DFT results

At the HSE06 on r²SCAN geometries level, an O atom (bonded to 1 In and 2 Ga at 1.81 to 2.14 Å) in reduced-density amorphous InGaZnO4 (ρ = 5.53 g cm⁻³) (non-defective cell, melt-quench realization 1) (remark: such values missed their lab check; a learned potential made the glass) shows a ¹⁷O quadrupole coupling constant (C_Q) of 4.63 MHz.